First-principles data

formula, symmetry, case, method, mean outward shift of the defect site's first shell of neighbours [Å], largest shift of a host atom [Å]
CdNi4Lu, F-43m, "neutral Lu vacancy, calculated in a cell of 24 atoms", r2SCAN, -0.051, 0.333
PdTb2BaO5, P4/mbm, "neutral antisite Pd on the Ba sublattice, calculated in a cell of 36 atoms", PBEsol, 0.086, 0.166
Ga4BAs3Sb2, Cm, "neutral antisite Sb on the As sublattice (site 1 of 3), calculated in a cell of 30 atoms", r2SCAN, 0.132, 0.137
Mg3Pb5S7Se, Cm, "neutral S vacancy (site 4 of 7), 48-atom cell", r2SCAN, 0.302, 0.348